DD-RSH-CAM predicts that Ta_{i} in α-quartz GeO2 in P3121, trigonal (remark: this charge state isn't settled) has a shortest Ta–O separation, defect charge +5 of 1.78 angstrom, a shortest Ta–O separation, defect charge +3 of 1.78 angstrom and a shortest Ta–O separation, defect charge +1 of 1.80 angstrom.